Calculated properties

Task: estimate the HSE06 + SOC result for In0.1875Al0.125Ga0.6875As/Al0.25Ga0.75As0.8125Sb0.1875 on GaAs(001).
Answer: CBM of Al$_{0.25}$Ga$_{0.75}$As$_{0.8125}$Sb$_{0.1875}$ relative to In$_{0.1875}$Al$_{0.125}$Ga$_{0.6875}$As 0.287 eV, VBM of In$_{0.1875}$Al$_{0.125}$Ga$_{0.6875}$As relative to Al$_{0.25}$Ga$_{0.75}$As$_{0.8125}$Sb$_{0.1875}$ -0.148 eV, computed band gap E$_g$ of In$_{0.1875}$Al$_{0.125}$Ga$_{0.6875}$As 1.23 eV and computed band gap E$_g$ of Al$_{0.25}$Ga$_{0.75}$As$_{0.8125}$Sb$_{0.1875}$ 1.37 eV

Q: What does HSE06 + SOC give for In0.5625Al0.4375As0.5P0.5/In0.5Ga0.5As0.8125P0.1875 on InP(001)?
A: The CBM of In$_{0.5}$Ga$_{0.5}$As$_{0.8125}$P$_{0.1875}$ relative to In$_{0.5625}$Al$_{0.4375}$As$_{0.5}$P$_{0.5}$ is -0.541 eV, the VBM of In$_{0.5625}$Al$_{0.4375}$As$_{0.5}$P$_{0.5}$ relative to In$_{0.5}$Ga$_{0.5}$As$_{0.8125}$P$_{0.1875}$ is -0.346 eV, the computed band gap E$_g$ of In$_{0.5625}$Al$_{0.4375}$As$_{0.5}$P$_{0.5}$ is 1.67 eV and the computed band gap E$_g$ of In$_{0.5}$Ga$_{0.5}$As$_{0.8125}$P$_{0.1875}$ is 0.789 eV.

Task: estimate the HSE06 + SOC result for aluminum phosphide/HgMgS (Hg content 12.5%) grown on AlP$_{0.875}$Sb$_{0.125}$(110) (remark: this method failed a lab check: barrier for electrons).
Answer: CBM of Hg$_{0.125}$Mg$_{0.875}$S relative to AlP 0.0112 eV

Q: What does HSE06 + SOC give for SiSn (Sn content 9.375%)/SiGe (Ge content 59.375%) grown on Si$_{0.25}$Ge$_{0.75}$(001)?
A: The CBM of Si$_{0.40625}$Ge$_{0.59375}$ relative to Si$_{0.90625}$Sn$_{0.09375}$ is 0.336 eV, the VBM of Si$_{0.90625}$Sn$_{0.09375}$ relative to Si$_{0.40625}$Ge$_{0.59375}$ is -0.183 eV and the computed band gap E$_g$ of Si$_{0.40625}$Ge$_{0.59375}$ is 0.860 eV.

Q: What does HSE06 + SOC give for GaAs/In0.875Ga0.125P on GaAs(001)?
A: The CBM of In$_{0.875}$Ga$_{0.125}$P relative to GaAs is -0.133 eV, the VBM of GaAs relative to In$_{0.875}$Ga$_{0.125}$P is 0.322 eV, the computed band gap E$_g$ of GaAs is 1.30 eV and the computed band gap E$_g$ of In$_{0.875}$Ga$_{0.125}$P is 1.49 eV.

Task: estimate the HSE06 + SOC result for ZnCdSe (Zn content 50%)/cadmium selenide grown on InP(001).
Answer: CBM of CdSe relative to Zn$_{0.5}$Cd$_{0.5}$Se -0.348 eV, VBM of Zn$_{0.5}$Cd$_{0.5}$Se relative to CdSe -0.0988 eV, computed band gap E$_g$ of Zn$_{0.5}$Cd$_{0.5}$Se 1.75 eV and computed band gap E$_g$ of CdSe 1.30 eV

Task: estimate the HSE06 + SOC result for In0.0625Al0.9375As/AlAs0.8125Sb0.1875 on In0.75Al0.25P(001).
Answer: CBM of AlAs$_{0.8125}$Sb$_{0.1875}$ relative to In$_{0.0625}$Al$_{0.9375}$As -0.00341 eV, VBM of In$_{0.0625}$Al$_{0.9375}$As relative to AlAs$_{0.8125}$Sb$_{0.1875}$ -0.210 eV, computed band gap E$_g$ of In$_{0.0625}$Al$_{0.9375}$As 1.84 eV and computed band gap E$_g$ of AlAs$_{0.8125}$Sb$_{0.1875}$ 1.62 eV

Task: estimate the HSE06 + SOC result for gallium phosphide/GaAsP (P content 50%) grown on GaP(001).
Answer: CBM of GaAs$_{0.5}$P$_{0.5}$ relative to GaP -0.0109 eV, VBM of GaP relative to GaAs$_{0.5}$P$_{0.5}$ -0.392 eV, computed band gap E$_g$ of GaP 2.22 eV and computed band gap E$_g$ of GaAs$_{0.5}$P$_{0.5}$ 1.82 eV

Task: estimate the HSE06 + SOC result for In$_{0.25}$Ga$_{0.75}$As$_{0.25}$Sb$_{0.75}$/In$_{0.125}$Al$_{0.0625}$Ga$_{0.8125}$As$_{0.0625}$Sb$_{0.9375}$ grown on GaSb(001).
Answer: CBM of In$_{0.125}$Al$_{0.0625}$Ga$_{0.8125}$As$_{0.0625}$Sb$_{0.9375}$ relative to In$_{0.25}$Ga$_{0.75}$As$_{0.25}$Sb$_{0.75}$ 0.236 eV, VBM of In$_{0.25}$Ga$_{0.75}$As$_{0.25}$Sb$_{0.75}$ relative to In$_{0.125}$Al$_{0.0625}$Ga$_{0.8125}$As$_{0.0625}$Sb$_{0.9375}$ -0.0326 eV, computed band gap E$_g$ of In$_{0.25}$Ga$_{0.75}$As$_{0.25}$Sb$_{0.75}$ 0.323 eV and computed band gap E$_g$ of In$_{0.125}$Al$_{0.0625}$Ga$_{0.8125}$As$_{0.0625}$Sb$_{0.9375}$ 0.526 eV

Task: estimate the HSE06 + SOC result for InAsP (P content 75%)/InAlAs (In content 81.25%) grown on InAs$_{0.625}$P$_{0.375}$(001).
Answer: CBM of In$_{0.8125}$Al$_{0.1875}$As relative to InAs$_{0.25}$P$_{0.75}$ -0.0960 eV, VBM of InAs$_{0.25}$P$_{0.75}$ relative to In$_{0.8125}$Al$_{0.1875}$As -0.149 eV, computed band gap E$_g$ of InAs$_{0.25}$P$_{0.75}$ 0.956 eV and computed band gap E$_g$ of In$_{0.8125}$Al$_{0.1875}$As 0.711 eV

Task: estimate the HSE06 + SOC result for AlGaSb (Al content 43.75%)/InGaAs (In content 87.5%) grown on GaSb(001).
Answer: CBM of In$_{0.875}$Ga$_{0.125}$As relative to Al$_{0.4375}$Ga$_{0.5625}$Sb -1.25 eV, VBM of Al$_{0.4375}$Ga$_{0.5625}$Sb relative to In$_{0.875}$Ga$_{0.125}$As 0.351 eV, computed band gap E$_g$ of Al$_{0.4375}$Ga$_{0.5625}$Sb 1.12 eV and computed band gap E$_g$ of In$_{0.875}$Ga$_{0.125}$As 0.218 eV

Task: estimate the a dielectric-dependent hybrid + SOC result for β-Al0.25Ga1.75O3/β-AlIn0.5Ga0.5O3 on β-Al1.25In0.5Ga0.25O3(010).
Answer: CBM of β-AlIn$_{0.5}$Ga$_{0.5}$O$_3$ relative to β-Al$_{0.25}$Ga$_{1.75}$O$_3$ -0.165 eV, computed band gap E$_g$ of β-Al$_{0.25}$Ga$_{1.75}$O$_3$ 5.20 eV and computed band gap E$_g$ of β-AlIn$_{0.5}$Ga$_{0.5}$O$_3$ 5.16 eV

Q: What does HSE06 + SOC give for In$_{0.0625}$Al$_{0.25}$Ga$_{0.6875}$As/In$_{0.3125}$Ga$_{0.6875}$As$_{0.8125}$P$_{0.1875}$ grown on GaAs(001)?
A: The CBM of In$_{0.3125}$Ga$_{0.6875}$As$_{0.8125}$P$_{0.1875}$ relative to In$_{0.0625}$Al$_{0.25}$Ga$_{0.6875}$As is -0.313 eV, the VBM of In$_{0.0625}$Al$_{0.25}$Ga$_{0.6875}$As relative to In$_{0.3125}$Ga$_{0.6875}$As$_{0.8125}$P$_{0.1875}$ is -0.142 eV, the computed band gap E$_g$ of In$_{0.0625}$Al$_{0.25}$Ga$_{0.6875}$As is 1.55 eV and the computed band gap E$_g$ of In$_{0.3125}$Ga$_{0.6875}$As$_{0.8125}$P$_{0.1875}$ is 1.09 eV.

Task: estimate the HSE06 + SOC result for cadmium selenide/Zn$_{0.4375}$Cd$_{0.1875}$Mg$_{0.375}$S$_{0.1875}$Se$_{0.5}$Te$_{0.3125}$ grown on Zn$_{0.125}$Cd$_{0.875}$Se(001).
Answer: CBM of Zn$_{0.4375}$Cd$_{0.1875}$Mg$_{0.375}$S$_{0.1875}$Se$_{0.5}$Te$_{0.3125}$ relative to CdSe 0.751 eV, VBM of CdSe relative to Zn$_{0.4375}$Cd$_{0.1875}$Mg$_{0.375}$S$_{0.1875}$Se$_{0.5}$Te$_{0.3125}$ -0.193 eV, computed band gap E$_g$ of CdSe 1.37 eV and computed band gap E$_g$ of Zn$_{0.4375}$Cd$_{0.1875}$Mg$_{0.375}$S$_{0.1875}$Se$_{0.5}$Te$_{0.3125}$ 1.93 eV

Q: What does HSE06 + SOC give for GeSn (Sn content 12.5%)/Si$_{0.6875}$Ge$_{0.21875}$Sn$_{0.09375}$ grown on Ge$_{0.9}$Sn$_{0.1}$(001)?
A: The CBM of Si$_{0.6875}$Ge$_{0.21875}$Sn$_{0.09375}$ relative to Ge$_{0.875}$Sn$_{0.125}$ is -0.223 eV, the VBM of Ge$_{0.875}$Sn$_{0.125}$ relative to Si$_{0.6875}$Ge$_{0.21875}$Sn$_{0.09375}$ is 0.391 eV, the computed band gap E$_g$ of Ge$_{0.875}$Sn$_{0.125}$ is 0.280 eV and the computed band gap E$_g$ of Si$_{0.6875}$Ge$_{0.21875}$Sn$_{0.09375}$ is 0.448 eV.

Q: What does HSE06 + SOC give for Al$_{0.125}$Ga$_{0.875}$As$_{0.8125}$P$_{0.1875}$/Al$_{0.5}$Ga$_{0.5}$As$_{0.9375}$P$_{0.0625}$ grown on Al$_{0.5}$Ga$_{0.5}$P(001)?
A: The CBM of Al$_{0.5}$Ga$_{0.5}$As$_{0.9375}$P$_{0.0625}$ relative to Al$_{0.125}$Ga$_{0.875}$As$_{0.8125}$P$_{0.1875}$ is -0.176 eV, the VBM of Al$_{0.125}$Ga$_{0.875}$As$_{0.8125}$P$_{0.1875}$ relative to Al$_{0.5}$Ga$_{0.5}$As$_{0.9375}$P$_{0.0625}$ is 0.155 eV, the computed band gap E$_g$ of Al$_{0.125}$Ga$_{0.875}$As$_{0.8125}$P$_{0.1875}$ is 1.66 eV and the computed band gap E$_g$ of Al$_{0.5}$Ga$_{0.5}$As$_{0.9375}$P$_{0.0625}$ is 1.63 eV.